Computed values

Pd3Ni3GeSi5 (space group P4mm), -1.2% uniaxial strain along [110] by HSE12s → volume per atom 12.8 Å^3/atom
CrTa₄ZrB₆ (space group P2/m, #10) by MACE-MPA-0 (machine-learned potential) → volume per atom 11.9 Å^3/atom
Ir₂AgRu₄ (space group Imm2, #44), pressure: 6 GPa by DFT-PBEsol → volume per atom 13.7 Å^3/atom
HfAu₅ (space group Cmmm, #65) by HSEsol → computed VBM–CBM gap 0.00 eV